Calculated properties

At the DFT-r2SCAN level, a Zn atom (bonded to 3 O and 1 H; to 4 O without the defect; 1.62 Å from the defect) at interstitial H (charge -1; as H on metal; nearest metals Zn at 1.6 Å, Zn at 1.6 Å, Zn at 2.8 Å, Zn at 2.9 Å and Zn at 3.2 Å) in amorphous Ga-Zn mixed oxide with a molar Ga-to-Zn ratio of 1:5 (remark: not checked against measurements; a learned potential made the glass; usually not the lowest form at this charge; includes a lasting rearrangement of the glass; without the cell's charged background, about 0.2 eV higher per unit of positive charge; with the core hole its sign may differ) shows an initial-state contribution to the Zn 1s binding energy shift from the average over Zn atoms in the defect-free film of 0.28 eV and a Zn 1s binding energy shift without final-state effects, relative to the same atom in the absence of the defect of 0.45 eV.